- CsCl-type ThTe, (100) facet, top layer half a plane of Te, then Th: r²SCAN+rVV10 surface energy σ 1.2 J/m²
- Y3Zn9Al2 (space group Immm), (123) surface, ending in 2 Zn over Zn: r²SCAN surface energy σ 1.2 J/m²
- Sr6Si2O (space group P21/c), (10-1) surface, ending in Sr over Sr and Sr: r²SCAN surface energy σ 0.5 J/m²
- μ-Mo6Fe7, (10-11) facet, top layer Mo, then Fe: r²SCAN surface energy σ 2.8 J/m²
- rock salt CaO (space group Fm-3m, cubic), (110) facet, top layer CaO, then CaO: r²SCAN surface energy σ 1.7 J/m² [lab value: CaO (Fm-3m): mean surface energy = 1.31 J/m² (298 K, surface enthalpy)]
- monoclinic SrHfGe2O7 (space group C2, monoclinic), (100) facet, top layer GeO, then O: r²SCAN surface energy σ 1.4 J/m²
- tetragonal Sc4In3Al (space group P4/mmm, tetragonal), (100) facet, top layer half a plane of Sc, then In3Al: r²SCAN surface energy σ 1.4 J/m²
- orthorhombic ScGe (space group Cmcm, orthorhombic), (001) facet, top layer ScGe, then ScGe: r²SCAN surface energy σ 1.3 J/m²
- orthorhombic Hf2N2S (space group Immm, orthorhombic), (001) facet, top layer half a plane of S, then Hf: r²SCAN surface energy σ 1.1 J/m²
- orthorhombic Ti4GeSi7 (space group I212121, orthorhombic), (011) facet, top layer half a plane of TiGeSi, then TiSi2: r²SCAN surface energy σ 2.0 J/m²
- monoclinic AgFe(SO4)2 (space group C2/m, monoclinic), (101) facet, top layer O, then O and 2 O: r²SCAN+U surface energy σ 0.4 J/m²
- cubic ZrCu2Zn (space group Fm-3m, cubic), (110) facet, top layer ZrCu2Zn, then ZrCu2Zn: r²SCAN surface energy σ 1.8 J/m²
- Sc2WMn3 (space group C2/m), (20-1) surface, ending in half a plane of W over Sc: r²SCAN surface energy σ 2.2 J/m²
- orthorhombic HoCuS2 (space group Pnma, orthorhombic), (001) facet, top layer Cu, then half a plane of S and 2 Ho: r²SCAN surface energy σ 0.6 J/m²
- T-YTaO4, (112) facet, top layer O, then 2 O: r²SCAN surface energy σ 1.3 J/m²
- Li2BaMg2Si2 (space group R-3m), (0001) surface, ending in half a plane of Ba over Si: r²SCAN surface energy σ 0.8 J/m²
- monoclinic AlNbO4 (space group C2/m), (010) surface, ending in AlNbO4 over AlNbO4: r²SCAN surface energy σ 1.1 J/m²
- orthorhombic MnPO4 (space group Pnma, orthorhombic), (101) facet, top layer 2 O, then O: r²SCAN+U surface energy σ 0.7 J/m²
- orthorhombic SrMg3Si3 (space group Cmcm, orthorhombic), (100) facet, top layer SrMg3Si3, then SrMg3Si3: r²SCAN surface energy σ 1.0 J/m²
- NbVO5 (space group P4/nmm), (001) surface, ending in O over Nb and 4 O: r²SCAN surface energy σ 0.3 J/m²
- wurtzite CuI (space group P63mc), (21-30) surface, ending in CuI over CuI: r²SCAN+rVV10 surface energy σ 0.3 J/m²
- Ba2ZnS3 (space group Pnma), (100) surface, ending in half a plane of Ba over S: r²SCAN+rVV10 surface energy σ 0.9 J/m²
- C15 TaCo2, (110) facet, top layer half a plane of Co, then TaCo: r²SCAN surface energy σ 3.0 J/m²
- LiCaSi2 (space group Pnma), (001) surface, ending in Si over Ca: r²SCAN surface energy σ 0.8 J/m²
- monoclinic ZrNbCo2 (space group P21/m, monoclinic), (100) facet, top layer ZrNb, then 2 Co: r²SCAN surface energy σ 1.8 J/m²
- orthorhombic Ti3Sn (space group Cmcm, orthorhombic), (010) facet, top layer Sn, then Ti: r²SCAN surface energy σ 1.5 J/m²
- monoclinic CuAl (space group C2/m, monoclinic), (001) facet, top layer Cu, then Al: r²SCAN surface energy σ 1.3 J/m²
- orthorhombic Pt7Zn12 (space group Pbam, orthorhombic), (110) facet, top layer Zn, then Pt, half a plane of Zn, Pt, Zn, Pt, Zn, half a plane of Zn, PtZn2 and Zn: r²SCAN surface energy σ 1.3 J/m²
- monoclinic Ni2GeSi (space group P21/m, monoclinic), (001) facet, top layer Ge, then Ni: r²SCAN surface energy σ 1.4 J/m²
- orthorhombic La2Pd3Al5 (space group Ibam, orthorhombic), (010) facet, top layer Al, then LaPd: r²SCAN surface energy σ 1.2 J/m²
- monoclinic SbAsTe3 (space group C2/m, monoclinic), (100) facet, top layer Te, then AsTe: r²SCAN+rVV10 surface energy σ 0.2 J/m²
- K4Na2Si6O15 (space group C2/c), (100) surface, ending in half a plane of K over O: r²SCAN surface energy σ 0.7 J/m²